Computed values

Compound	Space group	System	Method	Remark	Result	experiment
monoclinic Sc2Al3BN6	Cm, #8	-	PBEsol	-	hole conductivity effective mass (directional harmonic mean) 3.997 m_e	-
Sr3AlAs3	Cmce	-4.5% uniaxial strain along [100]	LAK	-	hole conductivity effective mass (directional harmonic mean) 0.558 m_e	-
pyrochlore lanthanum zirconate	-	-	PBEsol	doubtful	hole conductivity effective mass (directional harmonic mean) 0.802 m_e	-
rhombohedral ZrSiC2	R3m, #160	-	BLYP	-	hole conductivity effective mass (directional harmonic mean) 0.816 m_e	-
rhombohedral ScGaAl2O6	R3, #146	-	PBE	-	hole conductivity effective mass (directional harmonic mean) 1.686 m_e; Voigt–Reuss–Hill shear modulus 99.91 GPa; Hill-averaged Young's modulus 257.3 GPa; elastic modulus C11 367.3 GPa; elastic modulus C12 160.6 GPa	-
hexagonal Rb5AgSe3	P-62m, #189	-	revPBE+D3(BJ)	doubtful	hole conductivity effective mass (directional harmonic mean) 2.655 m_e	-
monoclinic Ga3InAlN5	Cm, #8	-	mBJ	doubtful	hole conductivity effective mass (directional harmonic mean) 0.738 m_e	-
InGa2AlO6	R3	+1% uniaxial strain along [1-100]	PBEsol	doubtful	hole conductivity effective mass (directional harmonic mean) 2.592 m_e	-
Sn3GeSi2N8	Pm	-2.4% biaxial strain in the (001) plane	PBEsol	doubtful	hole conductivity effective mass (directional harmonic mean) 1.331 m_e	-
half-Heusler ScPdSb	-	-	rev-vdW-DF2	doubtful: the gap is so narrow that the bands may be inverted	hole conductivity effective mass (directional harmonic mean) 0.303 m_e	-
titanium dioxide-II	-	-1% [010] uniaxial strain	vdW-DF-cx	-	hole conductivity effective mass (directional harmonic mean) 2.049 m_e	unstrained TiO2 (anatase, I41/amd): hole mass 0.8 m_e
rhombohedral Tl2ClBr	R-3m, #166	-	PBEsol	doubtful	hole conductivity effective mass (directional harmonic mean) 0.374 m_e	-